DFT results

Crystal  Space group  Case  Theory  Remark  Result
trigonal Fe2 O9 Sn1 Sr3  P-3, no. 147  neutral Sr vacancy (VSr) (site 1 of 2), 45-site supercell  PBEsol+DMFT  -  largest long-lived d-shell local moment in the paramagnetic state 3.542 μ_B; max. instantaneous d moment 3.733 μ_B
cubic N1 Np1  Fm-3m, no. 225  Np-site Ti (TiNp), site fraction 1/16  DFT-PBEsol  -  DOS within ~0.4 eV of E$_{F}$ 1.876 states/eV per atom; spin polarization near the Fermi level 66.54 %; net spin magnetisation per cell 40.76 μ_B; maximum atom-resolved spin moment 2.386 μ_B
monoclinic Ba1 Ir4 La8  C2/m, no. 12  (110) facet, t$_{film}$ = 8.2 Å  vdW-DF2  doubtful: it includes the strain energy of another functional's geometry  γ$_{surf}$ 0.9 J/m^2
NiRhF6  R-3  O substituting for F, 16.7% O  HLE17  -  maximum atom-resolved spin moment 1.659 μ_B